{"formula": "W3Mo4", "sg": "R-3m", "xc": "GGA-PBEsol", "lattice parameter along the a axis [angstrom]": 2.972, "lattice parameter c [angstrom]": 43.60, "density ρ [g cm⁻³]": 13.97, "mean nearest-neighbour (NN) spacing [angstrom]": 2.687}